[MACE-MPA-0 (machine-learned potential)] Hf4InC2Bi (space group #187): bulk elastic modulus = 137 GPa
[HSE06 hybrid DFT] Hf2Zr2SSe7 (space group #156), ε_biax = -1.5% in the (0001) plane: computed minimum direct band gap = 1.786 eV